Computed values

| Crystal | Symmetry | Case | Theory | Average bond length from Ga to its 9 closest atoms [Å] | Average bond length from Al to its 9 closest atoms [Å] |
|---|---|---|---|---|---|
| Ti$_{4}$CrWAl$_{2}$Ga$_{2}$ | Pm, no. 6 | 4 + 4 superlattice | PBEsol | 2.620 | 2.650 |